Computed values

CuGaSe2 (copper gallium selenide) (space group P4/mmm), -3% uniaxial strain parallel to [001] by PET-MAD-S 1.6 (machine-learned potential) => strain-induced change in total energy 5.933 meV per atom, σ (uniaxial, tension positive) -3.700 GPa
Mg3CTe (space group Pm-3m), +2.4% biaxial strain in the (001) plane, other dimensions held by r2SCAN => strain-induced change in total energy 10.54 meV per atom, average of the two in-plane principal stresses (tension taken as positive) 3.746 GPa
Sb4S3Se3 (space group Pmc21), +3.6% uniaxial strain along [001] by MACE-MPA-0+D3(BJ) (machine-learned potential) => strain-induced change in total energy 2.829 meV per atom, σ (uniaxial, tension positive) 0.914 GPa
InGaN2 (space group P3m1), +3% biaxial strain in the (11-20) plane by PBE => strain-induced change in total energy 20.45 meV per atom, average of the two in-plane principal stresses (tension taken as positive) 7.782 GPa